Calculated properties

| compound | symmetry | system | functional | remark | surface energy [J/m2] | expt. |
|---|---|---|---|---|---|---|
| CaAg2Zn3 | #191 | (21-30) surface | r2SCAN meta-GGA | - | 1.00 | - |
| Ta5N6 | #193 | (0001) surface | DFT (PBEsol) | - | 2.52 | - |
| CuS2Br6 | P-1 | (110) surface | r²SCAN+rVV10 | - | 0.21 | - |
| Au | #225 | (110) surface | r2SCAN meta-GGA | - | 1.00 | Au (Fm-3m): mean surface energy 1.35 J/m² |
| La4CoSn | #12 | (11-1) surface, nonmagnetic calculation | DFT (PBEsol) | - | 0.85 | - |
| HfO2 | #137 | (102) surface | r2SCAN meta-GGA | - | 1.29 | - |
| ScHf5 | #189 | (30-32) surface | r2SCAN meta-GGA | - | 2.12 | - |
| SrPd4Sb2 | #136 | (211) surface | r2SCAN meta-GGA | - | 0.87 | - |
| La2Pt3Ge | R-3m | (0001) surface | r2SCAN meta-GGA | - | 0.99 | - |
| MAX-phase Ta2GaC | - | (10-11) surface | r2SCAN meta-GGA | - | 2.33 | - |
| Ti3TaN | #6 | (101) surface | r2SCAN meta-GGA | - | 2.40 | - |
| Rb4PbP2Se8 | #72 | (100) surface | r²SCAN+rVV10 | - | 0.31 | - |
| Li2NiF4 | #74 | (211) surface | r²SCAN+U | - | 0.70 | - |
| Cr5B2P | #140 | (213) surface | r2SCAN meta-GGA | - | 2.53 | - |
| Sr2Au3Bi | Pmmn | (120) surface | r2SCAN meta-GGA | - | 0.59 | - |
| KBaCu2Te4 | I4mm | (101) surface | DFT (PBEsol) | perhaps lowered by a distortion | 0.35 | - |